First-principles data

4H-SiC (P63mc), Be on C's site, on the quasi-cubic site of C, net spin 0 μB at charge +2 and 1 μB at charge +1, in a metastable form at charge +1 / HISS + one-dimensional multiphonon theory with HSE06 coupling (remark: it has rearranged away from the named sites; one charge is never the lowest (negative U); from an extrapolated curve; other routes probably dominate; such values missed their lab check badly, and real capture can be far faster) / direct multiphonon electron capture cross-section at 300 K, charge state +2: 1e-21 cm²